First-principles data

1. PtS2 monolayer on a polar α-In2Se3 monolayer, 2×2 on √3×√3 cells, rotated by 30°, the polar layer strained to fit: r2SCAN+rVV10 (remark: not checked against measurements) biaxial strain of the α-In2Se3 layer 1.12 %, magnitude of the electrostatic potential step across a lone α-In2Se3 layer on this lattice 1.341 V, equi-biaxial in-plane strain ε_∥ in PtS2 0.00 %